Calculated properties

We ran r²SCAN on HSE06 geometries on the complex formed by a carbon dopant on a boron site and a beryllium dopant on a boron site (CB–BeB) in h-BN (at the measured lattice, charge -1, spin 1/2, about Cs symmetry, nucleus: B with 3 N at 1.44 to 1.45 Å, 2.47 Å from the atom with the most spin) (remark: in a test radical the isotropic part was over 25% off the all-electron value) and found that its isotropic ¹¹B hyperfine coupling a is 5.76 MHz and its axial ¹¹B hyperfine coupling b (A∥ = a + 2b) is 2.48 MHz.